Simulation summary

1. Ia-3 phase of In2O3 with cerium incorporated at 3.12% of its indium sites (9.5×10²⁰ dopants per cm³), ordered neutral dopants, site CN = 6 (O neighbors), undoped-host lattice (r2SCAN), site sym. 2, w/o SOC: TASK on r²SCAN geometries (remark: not checked against measurements; another form is close in energy, and other methods may prefer it; dopant states pin the Fermi level, so the carrier count is an estimate) total magnetic moment per dopant 0.58 μ_B, local magnetic moment of Ce 0.58 μ_B, magnetic moment on the atoms neighboring Ce -0.05 μ_B
2. 2H-stacked MoSe2 (P63/mmc) in which bromine substitutes for 1% of the selenium atoms (impurity density 3.2×10²⁰ cm⁻³), bulk layered structure, periodically repeated neutral impurities, r2SCAN+rVV10 lattice of the pure host, spin-orbit coupling not included: LAK on r²SCAN+rVV10 geometries (remark: not checked against measurements; its carriers are neither clearly free nor bound) total magnetic moment per dopant 0.88 μ_B, local magnetic moment of Br 0.02 μ_B, magnetic moment on the atoms neighboring Br 0.85 μ_B
3. Cd-substituted 4H-SiC (P63mc, 6.25% of Si atoms replaced, dopant density 3.0×10²¹ cm⁻³), charge-neutral periodic doping, hexagonal site bonded to 4 carbon atoms, cell fixed to the undoped r2SCAN lattice, dopant site symmetry 3m, no spin-orbit interaction: LAK on r²SCAN geometries (remark: not checked against measurements; another form is close in energy, and other methods may prefer it) total magnetic moment per dopant 0.30 μ_B, local magnetic moment of Cd 0.04 μ_B, magnetic moment on the atoms neighboring Cd 0.15 μ_B
4. crystalline germanium (Fd-3m) doped to 1.4×10²¹ cm⁻³ with substitutional vanadium (3.12 atomic percent), periodic neutral impurities, r2SCAN lattice of the undoped host, spin-orbit coupling neglected, conduction band minimum taken at the L point: r²SCAN (remark: not checked against measurements) total magnetic moment per dopant 2.18 μ_B, local magnetic moment of V 2.09 μ_B, magnetic moment on the atoms neighboring V -0.14 μ_B